{"compound": "Zr8W", "space_group": "I4/mmm", "system": "+1% biaxial strain in the (001) plane", "method": "PET-MAD-S 1.6 (machine-learned potential)", "elastic strain energy [meV atom⁻¹]": 1.070, "avg. in-plane stress (+ = tension) [GPa]": 0.827}
{"compound": "Cs₂PbZn₂S₄", "space_group": "No. 12", "method": "hybrid DFT (HSE06)", "computed direct band gap [eV]": 2.644}